DFT results

first TS for cleaving the Si-C bond of an organosilicate low-k cluster, Si(OH)$_3$-CH$_3$, by aqueous HF$_2$⁻, 6 further explicit waters, etchant at 1 mol/L, associative path; at this point: Si-F forms
functional: ωB97M-V/SMD//B3LYP-D4
WBI(Si–C_leaving): 0.79
IAO-derived charge of the silicon center: 1.83 e
charge of the departing C atom in the intrinsic atomic orbital basis: -0.93 e
Wiberg bond index of the forming Si–F bond: 0.17

first transition state in the aqueous cleavage of the Si-C bond of Si(OSiH3)2(OH)-CH3 (a cluster model of a low-k organosilicate) by HF with H3O⁺, 3 further explicit waters, etchant at 1 mol/L, its parts already together, associative path; at this point: Si-F forms and 3 H transfers
functional: ωB97M-V/SMD//B3LYP-D4
WBI(Si–C_leaving): 0.84
IAO-derived charge of the silicon center: 1.81 e
charge of the departing C atom in the intrinsic atomic orbital basis: -0.92 e
Wiberg bond index of the forming Si–F bond: 0.17